{"compound": "monoclinic zirconium dioxide", "system": "C at the O position, charge -2, on the O site with 4 Zr at 2.15 to 2.27 Å, atom: Zr with 6 O at 2.09 to 2.30 Å and 1 C at 2.12 Å, 2.1 Å from the defect", "method": "PBEsol ΔSCF on r2SCAN geometries", "remark": "such values missed their lab check, which had only other elements", "Zr 3d core-level shift relative to the perfect crystal [eV]": -1.38}